Computed values

rVV10 run on C4H12F4O2Se2Sn2 (space group P-1, no. 2), +1.2% uniaxial strain along [100] finished: mean electron effective mass = 1.17 m_e
PET-OMAD-S+D3(BJ) (machine-learned potential) run on In6Se5S (space group P3m1, no. 156) finished: volume = 26.8 Å³/atom
LDA run on Sn3Np (space group Pm-3m, no. 221), +4.5% biaxial strain in the (001) plane finished: density of states within about 0.4 eV of the Fermi level = 1.775 states/eV per atom, largest spin moment on one atom = 3.676 μB, energy relative to the unstrained cell = 30.33 meV/atom, mean in-plane stress, positive in tension = 4.116 GPa; vs observed: unstrained Sn3Np (Pm-3m): ordered moment 0.28 μB (for Np)
MS-B86bl run on NiCo5Ir4 (space group P-6m2, no. 187) finished: net magnetic moment = 1.00 μB/atom
r2SCAN run on β-PbO2 (space group P42/mnm), +1% biaxial strain in the (110) plane finished: lattice constant a = 5.009 Å, lattice constant c = 3.447 Å, density = 9.189 g/cm³, mean distance to the nearest neighbour = 2.179 Å, shortest distance from O to its first shell of neighbours = 2.166 Å, longest distance from O to its first shell of neighbours = 2.204 Å; vs observed: unstrained PbO2 (plattnerite, rutile type, P42/mnm): density 9.56 g/cm³; unstrained PbO2 (tP6, P42/mnm): a = 4.96 Å
LDA run on CdLi4N2 (space group C2/m, no. 12) (remark: doubtful) finished: mean electron effective mass = 0.62 m_e
HISS run on Fe2Pd3Ni3 (space group Pmmm), -1% biaxial strain in the (001) plane finished: density of states within about 0.2 eV of the Fermi level = 0.264 states/eV per atom, spin polarisation near the Fermi level = -23.86 %, largest spin moment on one atom = 3.536 μB
SevenNet-l3i5 (machine-learned potential) run on Sb4Te3 (space group R-3m, no. 166) finished: shear modulus (Hill average) = 14.70 GPa, Young's modulus (Hill average) = 38.26 GPa, elastic constant C11 = 58.48 GPa, elastic constant C12 = 22.39 GPa, elastic constant C13 = 24.31 GPa, elastic constant C33 = 36.98 GPa
PET-MAD-S 1.6 (machine-learned potential) run on Ge9Sn (space group I-4), +1.6% biaxial strain in the (001) plane, other dimensions held finished: energy relative to the unstrained cell = 4.723 meV/atom, mean in-plane stress, positive in tension = 1.911 GPa
TASK run on Ge2SnS2Te (space group P-3m1, no. 164) (remark: doubtful) finished: mean electron effective mass = 0.12 m_e
optPBE-vdW run on In3Co3Cu2 (space group P-62m, no. 189) (remark: doubtful: it includes the strain energy of another functional's geometry) finished: formation energy = 0.30 eV/atom
r2SCAN run on Sc6N (space group P-31m, no. 162), on the lattice of Sc6O finished: density of states within about 0.2 eV of the Fermi level = 1.541 states/eV per atom
rev-vdW-DF2 run on SrGe2Br6 (space group C2/m, no. 12) finished: mean electron effective mass = 0.61 m_e
LDA run on SnIBr2 (space group C2/m), -1% biaxial strain in the (001) plane finished: theoretical band gap = 1.09 eV
PET-MAD-S 1.6 (machine-learned potential) run on Bi2Tl2Ca (space group Cmcm, no. 63) (remark: doubtful: it relaxed to a cell whose proportions differ from the given one's by over 8%; without LO-TO splitting) finished: highest zone-center phonon frequency = 145 cm-1
r2SCAN run on Sn2Ga3PdCd3 (space group P-62m, no. 189), on the lattice of Mg3PdGa3Sn2 (remark: doubtful) finished: density of states within about 0.2 eV of the Fermi level = 0.427 states/eV per atom
HSE06 run on ordered AlAs0.375Sb0.625 (space group R3m, no. 160), R3m order with 12% unlike pairs finished: density = 4.055 g/cm³, mean distance to the nearest neighbour = 2.560 Å, lattice constant a = 4.234 Å, lattice constant c = 83.04 Å
mBJ run on Sn2CaPbO6 (space group P4/mmm, no. 123) finished: mean electron effective mass = 0.30 m_e
SevenNet-0 (machine-learned potential) run on IrCo3Si8 (space group Cmmm) finished: formation energy = -0.46 eV/atom
HSEsol run on ZrCdN2 (space group I41/amd, no. 141), on the lattice of MgZrN2 finished: theoretical smallest direct gap = 2.764 eV
HSE06 run on Ga2Mn5Ge (space group I-4m2, no. 119), +1% biaxial strain in the (001) plane (remark: not the ground state) finished: density of states within about 0.4 eV of the Fermi level = 0.397 states/eV per atom, largest spin moment on one atom = 4.457 μB
r2SCAN run on LaCuGa3 (space group I4mm), +2% uniaxial strain along [110], other dimensions held finished: density of states within about 0.2 eV of the Fermi level = 0.322 states/eV per atom, energy relative to the unstrained cell = 3.312 meV/atom, uniaxial stress, positive in tension = 2.756 GPa
HSE06 run on SnPb4STe4 (space group I4/mmm, no. 139), -0.8% uniaxial strain along [001] finished: lattice constant a = 4.537 Å, lattice constant c = 31.59 Å, density = 7.608 g/cm³, mean distance to the nearest neighbour = 3.085 Å, shortest distance from Sn to its first shell of neighbours = 3.099 Å, longest distance from Sn to its first shell of neighbours = 3.208 Å
MACE-MPA-0+D3(BJ) (machine-learned potential) run on RbInAsH (space group P63mc) finished: bulk modulus = 30 GPa